DFT-r2SCAN run on zincite (ZnO), F atom occupying an O lattice site adjacent to a Mg atom occupying a Zn lattice site (FO–MgZn), charge state +1 finished: avg. Bader charge (2 Zn sites, 3.8 Å from defect center) = 1.27 e, avg. Bader charge (2 O sites, 3.9 Å from defect center) = -1.27 e, avg. Bader charge (2 Zn sites, 4.0 Å from defect center) = 1.27 e
DFT-r2SCAN run on amorphous Ga-Zn mixed oxide with a molar Ga-to-Zn ratio of 5:1, O atom (neighbours Ga at 1.83 Å (which has 3 O), Ga at 1.89 Å (5 O), Zn at 1.92 Å (4 O); 3.25 Å from the defect) at an O vacancy holding one H (charge 0; as H on metal; the missing O was bonded to 3 Ga; nearest metals Ga at 1.6 Å, Ga at 1.8 Å, Ga at 2.0 Å, Ga at 3.5 Å and Ga at 3.5 Å) (remark: not checked against measurements; a learned potential made the glass; the structure isn't a minimum in HSE06; this form is never the stable one in HSE06) finished: ¹⁷O a_iso = -18.5 MHz, smallest-magnitude principal component of the oxygen-17 hyperfine interaction = -7.8 MHz, principal value of A(¹⁷O) with the second-largest magnitude = -8.1 MHz, largest-magnitude principal component of the oxygen-17 hyperfine interaction = -39.5 MHz
RPBE on rescaled rev-vdW-DF2 geometries run on Cu filling a single Ni vacancy 0.7 Å beneath the δ-Ni2Si(100) surface with Ni termination, lattice constants ordered b < a < c (remark: the same calculation in rev-vdW-DF2 missed its lab check on pure metals; the clean slab may be magnetic) finished: E_sub (Cu from Cu(s), Ni to FM Ni(s)) = 0.40 eV
scalar-relativistic MP2 run on isolated neutral Ne–Te atom pair, lowest electronic state found, unrestricted calculation (remark: unlike r2SCAN's) finished: net number of unpaired electrons at 0.3 Å = 0.00